First-principles data

## low-density amorphous InGaZnO<sub>4</sub> (4.75 g/cm³), O atom (neighbours Ga at 1.96 Å (which has 4 O), In at 2.19 Å (5 O), In at 2.21 Å (5 O), In at 2.25 Å (5 O); 2.71 Å from the defect) at an O vacancy (charge +2; the missing O was bonded to 2 In, 1 Ga and 1 Zn; nearest metals Ga at 2.1 Å, In at 2.2 Å, In at 2.7 Å, Zn at 2.9 Å and Ga at 3.1 Å)
r2SCAN meta-GGA results
remark: not checked against measurements; a learned potential made the glass; includes a lasting rearrangement of the glass; without the cell's charged background, about 0.2 eV higher per unit of positive charge; with the core hole its sign may differ
initial-state O 1s binding-energy shift (relative to its element's mean in the defect-free film): 1.40 eV
initial-state O 1s binding-energy shift (relative to the same atom without the defect): 0.81 eV

## amorphous SiO<sub>2</sub> with 4.1 OH/nm², reaction O-H* + Mo(NtBu)2(NMe2)2 → O-Mo(NtBu)2(NMe2)* + HNMe2 (Mo(NtBu)2(NMe2)2 = bis(tert-butylimido)bis(dimethylamido)molybdenum) at a full inhibitor layer of trimethoxy(propyl)silane (bound by Si(nPr)(OMe)3 + H* → SiC5H13O2* + CH4O; 2.8 per nm²), less one molecule per cell,, 1.45 nm² cell
r2SCAN+rVV10 results
remark: one patch of a glass that a learned potential made; the slab has a lower form
reacting H-N distance at the transition state: 1.08 Å
reacting Mo-O distance at the transition state: 3.04 Å
reacting O-H distance at the transition state: 1.51 Å
reacting Mo-N distance at the transition state: 2.15 Å